{"formula": "monoclinic CoPS(010) surface", "sg": "P21/c", "case": "5.3 Å slab", "xc": "HSE", "calculated band gap [eV]": 1.14, "lab value": "bulk CoPS (pyrite-type derivative, tetragonal): band gap = 0.4 eV (298 K)"}
{"formula": "ScCuIn", "sg": "P-62m", "case": "(10-10) surface, 6.3 Å film", "xc": "GGA-PBEsol", "calculated band gap [eV]": 0.00}
{"formula": "Ni4Co4Mn", "case": "(100) film, roughly 11 angstroms thick, using the ordered phase's crystallographic axes, outermost nickel atoms replaced by palladium", "xc": "HSE", "calculated band gap [eV]": 0.00}
{"formula": "Ag3PtMg2O6", "case": "(010) film, thickness ≈ 14 Å, indexed as {11-20} in the underlying hexagonal cell, Ba substituted for the outermost Mg", "xc": "GGA-PBEsol", "calculated band gap [eV]": 0.00}